Simulation summary

Task: estimate the DFT-PBEsol result for orthorhombic Ni5AuSn2 (space group Amm2).
Answer: formation energy from the elements -0.16 eV atom⁻¹

Q: What does SCAN give for orthorhombic HfVNb2N4 (space group Pmm2) (remark: doubtful: it includes the strain energy of another functional's geometry)?
A: The formation energy from the elements is -1.33 eV atom⁻¹.

Q: What does DFT-PBE give for TiSi2N4 (space group I-42d)?
A: The formation energy from the elements is -0.97 eV atom⁻¹.

Task: estimate the DFT-PBEsol result for orthorhombic Sr2ZrSnO6 (space group Amm2).
Answer: formation energy from the elements -2.81 eV atom⁻¹

Task: estimate the PBEsol+SOC result for TlAs (space group Pm-3m).
Answer: formation energy from the elements 0.32 eV atom⁻¹

Task: estimate the DFT-PBE result for orthorhombic KTiOTe (space group Pmm2).
Answer: formation energy from the elements -1.37 eV atom⁻¹

Task: estimate the DFT (LDA) result for trigonal ordered SnS1.75Se0.25 (space group P3m1) (remark: doubtful: it includes the strain energy of another functional's geometry).
Answer: formation energy from the elements -0.49 eV atom⁻¹

Q: What does DFT-PBEsol give for rhombohedral ordered In0.5Ga1.5O3 (space group R-3) (R-3 order with 12% unlike pairs)?
A: The formation energy from the elements is -1.86 eV atom⁻¹.

Task: estimate the WC result for orthorhombic VSeO5 (space group Pnma) (remark: doubtful: it includes the strain energy of another functional's geometry).
Answer: formation energy from the elements -1.04 eV atom⁻¹

Q: What does MACE-MPA-0 (machine-learned potential) give for orthorhombic ordered Ba0.5Sr0.5HfO3 (space group Cmmm)?
A: The formation energy from the elements is -3.52 eV atom⁻¹.

Q: What does DFT-PBE give for WMo3Se8 (space group Pmm2) (remark: doubtful: it includes the strain energy of another functional's geometry)?
A: The formation energy from the elements is -0.64 eV atom⁻¹.

Q: What does DFT-PBEsol give for VHfSi2 (space group Pmmm)?
A: The formation energy from the elements is -0.38 eV atom⁻¹.

Task: estimate the DFT-r2SCAN result for trigonal WTiS3Se (space group P3m1) (remark: doubtful: it includes the strain energy of another functional's geometry).
Answer: formation energy from the elements -0.97 eV atom⁻¹

Task: estimate the PET-OMAD-S (machine-learned potential) result for TaTi3Si2Ge2 (space group Pmmm).
Answer: formation energy from the elements -0.48 eV atom⁻¹

Task: estimate the PET-OMAD-S (machine-learned potential) result for monoclinic Ga3Al3As2Sb4 (space group Cm).
Answer: formation energy from the elements -0.17 eV atom⁻¹

Q: What does DFT-PBEsol give for trigonal LiAu2H6 (space group P321)?
A: The formation energy from the elements is 0.05 eV atom⁻¹.

Task: estimate the PET-MAD-S 1.6 (machine-learned potential) result for tetragonal LuCu4Al8 (space group I4/mmm).
Answer: formation energy from the elements -0.33 eV atom⁻¹

Task: estimate the DFT-PBE result for orthorhombic YSc2InN4 (space group Cccm) (remark: doubtful: it includes the strain energy of another functional's geometry).
Answer: formation energy from the elements -1.25 eV atom⁻¹

Q: What does DFT-r2SCAN give for rhombohedral ordered TaSi1.5Ge1.5C (space group R3m)?
A: The formation energy from the elements is 0.35 eV atom⁻¹.

Task: estimate the r2SCAN+rVV10 result for PdAuSn8 (space group C222) (remark: doubtful: it includes the strain energy of another functional's geometry).
Answer: formation energy from the elements -0.10 eV atom⁻¹

Q: What does SevenNet-l3i5 (machine-learned potential) give for rhombohedral CdMnTe2 (space group R3m) (remark: not the ground state)?
A: The formation energy from the elements is -0.29 eV atom⁻¹.

Task: estimate the MACE-MPA-0+D3(BJ) (machine-learned potential) result for monoclinic ordered Mg0.25Cd0.25Zn0.5S (space group Pm).
Answer: formation energy from the elements -0.97 eV atom⁻¹

Task: estimate the PBE+U result for Sr2Mn6O13 (space group C2/m).
Answer: formation energy from the elements -2.17 eV atom⁻¹

Task: estimate the DFT-PBE result for hexagonal NiCu (space group P-6m2) (remark: doubtful: it includes the strain energy of another functional's geometry).
Answer: formation energy from the elements 0.09 eV atom⁻¹